Simulation summary

| compound | system | functional | remark | mean internuclear distance r of the bonds taking part in the stretch [Å] |
|---|---|---|---|---|
| SiO2(101) (α-cristobalite, 4.9 single silanols/nm²) | band of the O-H stretch of hydrogen-bonded OH bonded to Si (one mode per cell) at the reacting site after the step O-Mo(NMe2)3* → O-MoH(NMe2)2* + MeN=CH2 (earlier: Mo(NMe2)4 binds at O-H and loses NMe2 as HNMe2), cell covering 1.6 square nanometres | rev-vdW-DF2 | the product may have lower forms | 0.990 |